crystal & case & theory & remark & ⁶⁷Zn C_Q [MHz] & EFG tensor asymmetry \\
\hline
amorphous InGaZnO4 & Zn atom (bonded to 5 O at 1.98 to 2.15 Å), defect-free, quenched sample 6 & DFT (r2SCAN) & such values missed their lab check; a learned potential made the glass & 15.4 & 0.52 \\